Simulation summary

We ran r2SCAN+SOC on a neutral Ag-on-Ca antisite in Ca₂AgGa₃Al₄ in P4̄m2, #115 (30-atom supercell) and found that its DOS within ~0.4 eV of EF is 0.255 states/eV per atom.
We ran DFT (PBEsol) on Ge substituting for Sn in SnB₂O₃F₂ in P31m, #157 (1/8 substitution) (remark: doubtful: it includes the strain energy of another functional's geometry) and found that its substitutional energy is 0.7 eV.
When Nb substituting for Sc in wolframite-type scandium tantalate in P2/c, #13 (1/4 substitution) is calculated with DFT (PBEsol), the substitutional energy is 4.5 eV.
When AgAuCuSn in P3m1, #156 is calculated with DFT (PBEsol), the formation energy is 0.1 eV/atom.
When the (110) surface of PtPd4Cu4 in I4/mmm (11.4 Å film) is calculated with r2SCAN meta-GGA, the surface energy γ is 1.7 J/m2.
We ran r2SCAN meta-GGA on Zn substituting for Ga (12-fold site) in CaPtGa₅ in P4/mmm, #123 (1/20 substitution) and found that its DOS within ~0.4 eV of EF is 0.284 states/eV per atom.
When a (110)-oriented surface of strontium metavanadate in C2/m, #12 (6.7 Å thick film) is calculated with DFT (PBEsol), the ionisation energy is 6.8 eV.
We ran r2SCAN meta-GGA on a neutral Ga-on-Cu antisite in PdCuGaO₄ in Imma, #74 (28-atom supercell) and found that its mean outward NN displacement Δr around the defect is -0.116 Å and its maximum host-atom displacement Δr_max is 0.135 Å.
We ran SOGGA on ZrPbO4 in I41/a and found that its electron effective mass m* is 0.37 m_0.
When ZrHf2Se in Cmcm is calculated with PET-OMat-S (machine-learned potential), the formation energy is -0.6 eV/atom.
We ran rVV10 on a nanosheet of CaPb₂Br₆ in C2/m, #12 (N = 2 layers) and found that its electron effective mass m* is 0.53 m_0.
We ran r2SCAN meta-GGA on Sn substituting for As (next to 4 Ga) in ordered In₀.₃₇₅Ga₀.₆₂₅As in Fmm2, #42 (1/16 substitution) and found that its cell length a is 8.278 Å, its b is 8.229 Å, its length of lattice vector c is 23.68 Å, its mean distance between the dopant and its 4 nearest neighbours is 2.605 Å and its volumetric strain based on volume per atom is 1.595 %.
We ran WC on a (010)-oriented surface of HfTa₂C₂ in Immm, #71 (6.5 Å thick film) and found that its work function φ is 3.4 eV.
We ran r2SCAN+D3(BJ)-ATM+SOC on BaGaSbF in P4/nmm and found that its average volume per atom is 24 Å^3/atom.
When Ta₄V₅WC₅ in P3m1, #156 is calculated with PET-OMAD-S (machine-learned potential), the bulk modulus B is 234 GPa.
We ran PET-OMat-S (machine-learned potential) on a (010)-oriented surface of Sc₇Rh₂Se₂ in Imm2, #44 (7.0 Å thick film) and found that its surface energy γ is 1.6 J/m2.
When the neutral N vacancy (site 2 of 3) in Sr₂LaNbN₄ in Pmn2₁, #31 (32-atom supercell) is calculated with DFT (PBEsol) (remark: doubtful: the moment doesn't fit the electron count, so bands are partly filled on this k-mesh), the net spin magnetic moment per cell is 0.851 Bohr magnetons and the maximum local spin moment is 0.049 Bohr magnetons.
We ran Stillinger-Weber (force field) on Hg2Zn3SeTe4 in R3m and found that its c44 is 16.95 GPa, its Poisson's ratio νH in the Hill approximation is 0.334, its longitudinal acoustic velocity (polycrystalline average) is 3.341 km/s, its isotropic aggregate VS is 1.668 km/s and its θD^el is 180.7 K.
We ran rev-vdW-DF2 on ZnSnPSb in Cc (remark: doubtful: it includes the strain energy of another functional's geometry) and found that its formation energy is -0.1 eV/atom.
We ran DFT (PBEsol) on Sn substituting for Si (site 2 of 7) in ordered Ge₃.₅Si₃.₅C in P1, #1 (1/14 substitution) and found that its substitutional energy is 0.7 eV.
We ran DFT (PBEsol) on a neutral Cu-on-Ga antisite in Ca₃Cu₇Ga₂ in C2/m, #12 (36-atom supercell) and found that its DOS within ~0.4 eV of EF is 0.470 states/eV per atom.
We ran TM on the neutral Rh vacancy in Zr₄RhGa in I422, #97 (24-atom supercell) and found that its DOS within ~0.4 eV of EF is 1.075 states/eV per atom.
When a (100)-oriented surface of TaNi₇As₂ in I4/mmm, #139 (3.7 Å thick film) is calculated with HSE06 hybrid DFT, the work function φ is 4.6 eV.
We ran r2SCAN meta-GGA on the neutral Te vacancy (site 1 of 2) in Y₈ZnTe₄Se₃ in R3̄m, #166 (32-atom supercell) and found that its DOS within ~0.4 eV of EF is 0.472 states/eV per atom.